ScHf₄In intermetallic (Cmmm, no. 65); DFT (r2SCAN); 3d-projected local density of states at the Fermi level per eV per scandium atom 1.21; 5d-projected local density of states at the Fermi level per eV per hafnium atom 0.75; 5s-projected local density of states at the Fermi level per eV per indium atom 0.013; 5p-projected local density of states at the Fermi level per eV per indium atom 0.36
HfNb₂Pd intermetallic (P4mm, no. 99); DFT (r2SCAN); 5d-projected local density of states at the Fermi level per eV per hafnium atom 0.66; 4d-projected local density of states at the Fermi level per eV per niobium atom 0.86; 4d-projected local density of states at the Fermi level per eV per palladium atom 0.27
Sc₆RhZn₅ intermetallic (Cmmm, no. 65); DFT (r2SCAN); 3d-projected local density of states at the Fermi level per eV per scandium atom 0.81; 4d-projected local density of states at the Fermi level per eV per rhodium atom 0.15; 3d-projected local density of states at the Fermi level per eV per zinc atom 0.015
rubidium thallium uranium sulfide Rb₃Tl₂US₆ (C2/m, no. 12); r2SCAN+rVV10; 6s-projected local density of states at the Fermi level per eV per thallium atom 0.39; 6p-projected local density of states at the Fermi level per eV per thallium atom 0.009; 6d-projected local density of states at the Fermi level per eV per uranium atom 0.12; 5f-projected local density of states at the Fermi level per eV per uranium atom 0.83; 3p-projected local density of states at the Fermi level per eV per sulfur atom 0.17